DFT results

crystal, symmetry, functional, mean atomic volume [A^3/atom]
Li2Sr2Ge3, Cmcm, r2SCAN meta-GGA, 23.4